Q: What does HSE06 + spin-orbit coupling give for the interface of Hg0.6875Cd0.3125Te with Hg0.1875Zn0.5Cd0.3125Te on a (110) CdTe substrate?
A: The ΔEc (Hg0.1875Zn0.5Cd0.3125Te relative to Hg0.6875Cd0.3125Te) is 0.570 eV, the ΔEv (Hg0.6875Cd0.3125Te relative to Hg0.1875Zn0.5Cd0.3125Te) is 0.167 eV, the computed Eg(Hg0.6875Cd0.3125Te) is 0.107 eV and the computed Eg(Hg0.1875Zn0.5Cd0.3125Te) is 0.843 eV.

Task: estimate the HSE06 + spin-orbit coupling result for the interface of In0.25Ga0.75N with GaN on a (10−10) GaN substrate.
Answer: ΔEc (GaN relative to In0.25Ga0.75N) 0.589 eV, computed Eg(In0.25Ga0.75N) 2.43 eV and computed Eg(GaN) 3.22 eV

Q: What does HSE06 + spin-orbit coupling give for the interface of GaAs0.25Sb0.75 with AlAs on a (110) In0.77Ga0.23P substrate?
A: The ΔEc (AlAs relative to GaAs0.25Sb0.75) is 0.0673 eV, the ΔEv (GaAs0.25Sb0.75 relative to AlAs) is 1.36 eV, the computed Eg(GaAs0.25Sb0.75) is 0.469 eV and the computed Eg(AlAs) is 1.90 eV.

Q: What does a dielectric-dependent hybrid + spin-orbit coupling give for the interface of NaSbO3 with PbTiO3 on a (001) CaZr0.5Ge0.5O3 substrate (remark: this method failed a lab check: barrier for electrons)?
A: The ΔEc (PbTiO3 relative to NaSbO3) is 0.897 eV.

Task: estimate the a dielectric-dependent hybrid + spin-orbit coupling result for the interface of β-Al0.25Ga1.75O3 with β-Al1.5Ga0.5O3 on a (001) β-Al1.25Ga0.75O3 substrate.
Answer: ΔEc (β-Al1.5Ga0.5O3 relative to β-Al0.25Ga1.75O3) 1.23 eV, computed Eg(β-Al0.25Ga1.75O3) 5.49 eV and computed Eg(β-Al1.5Ga0.5O3) 6.97 eV

Q: What does HSE06 + spin-orbit coupling give for the interface of Al0.3125Ga0.6875As with In0.3125Ga0.6875P on a (001) GaAs substrate?
A: The ΔEc (In0.3125Ga0.6875P relative to Al0.3125Ga0.6875As) is 0.00677 eV, the ΔEv (Al0.3125Ga0.6875As relative to In0.3125Ga0.6875P) is 0.235 eV, the computed Eg(Al0.3125Ga0.6875As) is 1.72 eV and the computed Eg(In0.3125Ga0.6875P) is 1.96 eV.

Q: What does HSE06 + spin-orbit coupling give for the interface of Hg0.5Zn0.5S0.0625Se0.9375 with Cd0.8125Mg0.1875S on a (001) InP substrate?
A: The ΔEc (Cd0.8125Mg0.1875S relative to Hg0.5Zn0.5S0.0625Se0.9375) is 0.645 eV, the ΔEv (Hg0.5Zn0.5S0.0625Se0.9375 relative to Cd0.8125Mg0.1875S) is 0.912 eV, the computed Eg(Hg0.5Zn0.5S0.0625Se0.9375) is 0.876 eV and the computed Eg(Cd0.8125Mg0.1875S) is 2.43 eV.

Task: estimate the HSE06 + spin-orbit coupling result for the interface of Al0.1875Ga0.8125As with In0.125Ga0.875As0.6875Sb0.3125 on a (001) GaAs substrate.
Answer: ΔEc (In0.125Ga0.875As0.6875Sb0.3125 relative to Al0.1875Ga0.8125As) -0.158 eV, ΔEv (Al0.1875Ga0.8125As relative to In0.125Ga0.875As0.6875Sb0.3125) -0.631 eV, computed Eg(Al0.1875Ga0.8125As) 1.53 eV and computed Eg(In0.125Ga0.875As0.6875Sb0.3125) 0.745 eV

Q: What does a dielectric-dependent hybrid + spin-orbit coupling give for the interface of AgTaO3 with LaAl0.25Sc0.75O3 on a (001) LaAl0.25Sc0.75O3 substrate (remark: this method failed a lab check: barrier for electrons)?
A: The ΔEc (LaAl0.25Sc0.75O3 relative to AgTaO3) is 2.44 eV.

Q: What does HSE06 + spin-orbit coupling give for the interface of Hg0.6875Zn0.3125Se0.25Te0.75 with Zn0.125Cd0.875Se0.375Te0.625 on a (001) CdTe substrate (remark: a layer has next to no gap)?
A: The ΔEc (Zn0.125Cd0.875Se0.375Te0.625 relative to Hg0.6875Zn0.3125Se0.25Te0.75) is 0.615 eV, the ΔEv (Hg0.6875Zn0.3125Se0.25Te0.75 relative to Zn0.125Cd0.875Se0.375Te0.625) is 0.397 eV, the computed Eg(Hg0.6875Zn0.3125Se0.25Te0.75) is 0.0489 eV and the computed Eg(Zn0.125Cd0.875Se0.375Te0.625) is 1.06 eV.

Q: What does HSE06 + spin-orbit coupling give for the interface of InAs with AlAs0.25Sb0.75 on a (001) In0.875Al0.125As substrate?
A: The ΔEc (AlAs0.25Sb0.75 relative to InAs) is 1.23 eV, the ΔEv (InAs relative to AlAs0.25Sb0.75) is -0.0683 eV, the computed Eg(InAs) is 0.308 eV and the computed Eg(AlAs0.25Sb0.75) is 1.47 eV.

Q: What does HSE06 + spin-orbit coupling give for the interface of In0.375Ga0.625As0.4375Sb0.5625 with Al0.875Ga0.125Sb on a (001) InAs substrate?
A: The ΔEc (Al0.875Ga0.125Sb relative to In0.375Ga0.625As0.4375Sb0.5625) is 0.876 eV, the ΔEv (In0.375Ga0.625As0.4375Sb0.5625 relative to Al0.875Ga0.125Sb) is 0.158 eV, the computed Eg(In0.375Ga0.625As0.4375Sb0.5625) is 0.323 eV and the computed Eg(Al0.875Ga0.125Sb) is 1.36 eV.

Q: What does HSE06 + spin-orbit coupling give for the interface of Hg0.6875Zn0.3125Te with Zn0.125Cd0.875Se0.375Te0.625 on a (110) CdTe substrate?
A: The ΔEc (Zn0.125Cd0.875Se0.375Te0.625 relative to Hg0.6875Zn0.3125Te) is 0.346 eV, the ΔEv (Hg0.6875Zn0.3125Te relative to Zn0.125Cd0.875Se0.375Te0.625) is 0.444 eV, the computed Eg(Hg0.6875Zn0.3125Te) is 0.124 eV and the computed Eg(Zn0.125Cd0.875Se0.375Te0.625) is 0.914 eV.

Task: estimate the HSE06 + spin-orbit coupling result for In0.8125Ga0.1875As/In0.0625Al0.6875Ga0.25As0.5625Sb0.4375 on InP(001).
Answer: ΔEc (In0.0625Al0.6875Ga0.25As0.5625Sb0.4375 relative to In0.8125Ga0.1875As) 1.11 eV, ΔEv (In0.8125Ga0.1875As relative to In0.0625Al0.6875Ga0.25As0.5625Sb0.4375) 0.00702 eV, computed Eg(In0.8125Ga0.1875As) 0.421 eV and computed Eg(In0.0625Al0.6875Ga0.25As0.5625Sb0.4375) 1.54 eV

Q: What does a dielectric-dependent hybrid + spin-orbit coupling give for the interface of β-Al0.25In0.25Ga1.5O3 with β-Al1.5Ga0.5O3 on a (001) β-Al0.5Ga1.5O3 substrate?
A: The ΔEc (β-Al1.5Ga0.5O3 relative to β-Al0.25In0.25Ga1.5O3) is 1.29 eV, the computed Eg(β-Al0.25In0.25Ga1.5O3) is 5.11 eV and the computed Eg(β-Al1.5Ga0.5O3) is 6.75 eV.

Q: What does HSE06 + spin-orbit coupling give for the interface of In0.125Al0.6875Ga0.1875N with In0.25Ga0.75N on a (10−10) GaN substrate?
A: The ΔEc (In0.25Ga0.75N relative to In0.125Al0.6875Ga0.1875N) is -0.876 eV and the computed Eg(In0.25Ga0.75N) is 2.43 eV.